First-principles data

Sr2ZrHfO6 (P4mm); PBE (remark: doubtful); hole mass (harmonic mean over directions) 1.489 m_e
rhombohedral Cl6GeZn (#148), with the lattice vectors of ZnSnCl6; WC; hole mass (harmonic mean over directions) 2.230 m_e
orthorhombic BaHf2O6Sn (#25); PBEsol (remark: doubtful); hole mass (harmonic mean over directions) 2.312 m_e
monoclinic BrF5Li6 (#10), under an applied pressure of 6 GPa; rev-vdW-DF2 (remark: doubtful); hole mass (harmonic mean over directions) 0.556 m_e